formula & symmetry & case & method & remark & result \\
\hline
monoclinic ordered Cd0.5Zn0.5Se & Cm & F_Se center, site 2a at 0.44 0 0.79 & r2SCAN+rVV10 with HSE06 band edges & - & transition level above valence band (+1/-1) 1.50 eV; transition level below conduction band (+1/-1) 0.34 eV \\
Sr2GaSbO6 & I4/m & F on O's site, site 4e at 0 0 0.25 & r2SCAN with HSE06 band edges & - & transition level above valence band (+1/0) 3.22 eV; transition level below conduction band (+1/0) 0.01 eV \\
cubic AgSbF6 & Ia-3 & O_F center & HSE06 hybrid DFT & further charges may be stable & transition level above valence band (0/-1) 1.67 eV; transition level below conduction band (0/-1) 2.07 eV \\
half-Heusler TiCoSb & - & Se_Sb center & r2SCAN with HSE06 band edges & further charges may be stable & transition level above valence band (+1/0) 1.37 eV; transition level below conduction band (+1/0) 0.03 eV \\